First-principles data

body-centered cubic Mo by r2SCAN-L → calculated VBM–CBM gap 0.00 eV [lab value: band gap 0 eV (a metal, no gap)]
In3Al2P2Sb3 (R3m, No. 160), +3% biaxial (0001) strain at constant perpendicular cell length by DFT (PBEsol) (remark: without LO-TO splitting) → ω_max(Γ) 400 cm⁻¹